Ca2Pb2Mg2WTeO12 [#1]; r²SCAN+rVV10; calculated bandgap: 3.1 eV